First-principles data

t-phase HfO2 (space group P42/nmc) with 6.25 cation% Ti, clamped to the polar phase's (111) plane at +2% biaxial strain, in its own lowest orientation, one quasi-random Hf30Ti2O64 cell | r²SCAN+rVV10 (remark: the tetragonal cell is distorted, and is tetragonal only on average) | effective coordination number of Ti 5.1 | mean bond length of Ti 1.938 Å | effective coordination number of Hf 6.5 | mean bond length of Hf 2.129 Å | effective coordination number of O 3.2 | mean bond length of O 2.114 Å
Ruddlesden-Popper Sr3Ti2O7, (001) film at -1% biaxial strain, space group I4/mmm | r²SCAN+rVV10 (remark: not checked against measurements) | effective coordination number of Ti 6 | largest displacement of Ti from its ideal site 0.04 Å | largest displacement of O from its ideal site 0.05 Å
B-substituted anatase TiO2 with 2 B on the Ti sublattice and 1 vacancy on the O sublattice per 12 f.u., lowest arrangement found, stress-free, space group P1 | r²SCAN+rVV10 (remark: not checked against measurements) | effective coordination number of Ti 5.4 | largest displacement of Ti from its ideal site 0.31 Å | largest displacement of O from its ideal site 1.06 Å
rutile cell of 8 TiO2 formula units with 2 Ti replaced with Al and 1 O atom removed, lowest arrangement found, (101) film clamped to the lattice of SnO2, space group P1 | r²SCAN+rVV10 (remark: not checked against measurements) | effective coordination number of Ti 4.9 | largest displacement of Ti from its ideal site 0.49 Å | largest displacement of O from its ideal site 0.29 Å
BaTiO3 (perovskite, 8 f.u.) with Ga-for-Ti substitution (×2) and O vacancy (×1), lowest arrangement found, stress-free, space group P4mm | r²SCAN+rVV10 (remark: not checked against measurements) | effective coordination number of Ti 5.3 | largest displacement of Ti from its ideal site 0.19 Å | mean bond length of Ga 1.947 Å | shortest bond of Ga 1.842 Å | effective coordination number of Ga 4.9 | largest displacement of Ga from its ideal site 0.25 Å
Ti-alloyed polar Pca2₁ Hf0.5Zr0.5O2 with Ti on 9.38% of cation sites, stress-free, one quasi-random Zr15Hf14Ti3O64 cell | r²SCAN+rVV10 | effective coordination number of Ti 5.6 | mean bond length of Ti 1.990 Å | effective coordination number of Hf 6.7 | mean bond length of Hf 2.127 Å | effective coordination number of Zr 6.7 | mean bond length of Zr 2.141 Å
In/F co-doped SrTiO3 perovskite (1 In replacing Ti and 1 F replacing O per 8 f.u.), lowest arrangement found, stress-free, space group P1 | r²SCAN+rVV10 (remark: not checked against measurements) | effective coordination number of Ti 5.7 | largest displacement of Ti from its ideal site 0.15 Å | mean bond length of In 2.090 Å | shortest bond of In 2.066 Å | effective coordination number of In 6 | largest displacement of In from its ideal site 0.08 Å
CaTiO3 (perovskite, 8 f.u.) with Al-for-Ti substitution (×2) and O vacancy (×1), lowest arrangement found, stress-free, space group P1 | r²SCAN+rVV10 (remark: not checked against measurements) | effective coordination number of Ti 6 | largest displacement of Ti from its ideal site 0.05 Å | mean bond length of Al 1.841 Å | shortest bond of Al 1.752 Å | effective coordination number of Al 4.9 | largest displacement of Al from its ideal site 0.19 Å
monoclinic P21/c Hf0.5Zr0.5O2 doped with 6.25% Ti on the cation sites, clamped to the polar phase's (111) plane at 0% biaxial strain, in its own lowest orientation, one quasi-random Hf15Zr15Ti2O64 cell | r²SCAN+rVV10 (remark: the monoclinic phase is strongly distorted) | effective coordination number of Ti 5.3 | mean bond length of Ti 1.962 Å | effective coordination number of Hf 6.3 | mean bond length of Hf 2.117 Å | effective coordination number of Zr 6.2 | mean bond length of Zr 2.123 Å
rutile cell of 8 TiO2 formula units with 1 Ti replaced with Mg and 1 O atom removed, lowest arrangement found, (001) film at -2% biaxial strain, space group Cm | r²SCAN+rVV10 (remark: not checked against measurements) | effective coordination number of Ti 5.5 | largest displacement of Ti from its ideal site 0.39 Å | largest displacement of O from its ideal site 0.20 Å
Ruddlesden-Popper phase Sr2TiO4, (001) film at -2% biaxial strain, space group I4/mmm | r²SCAN+rVV10 (remark: not checked against measurements) | effective coordination number of Ti 5.9 | largest displacement of Ti from its ideal site 0.00 Å | largest displacement of O from its ideal site 0.04 Å